Simulation summary

Calculations on Ho [R-3m] with r2SCAN meta-GGA yield a Ho 5d PDOS at EF (states/eV/Ho atom) of 0.66. Calculations on As2BaCu6 [P4/mmm] with r2SCAN meta-GGA yield a Ba 5d PDOS at EF (states/eV/Ba atom) of 0.23, a Cu 3d PDOS at EF (states/eV/Cu atom) of 0.15, an As 4s PDOS at EF (states/eV/As atom) of 0.014 and an As 4p PDOS at EF (states/eV/As atom) of 0.53.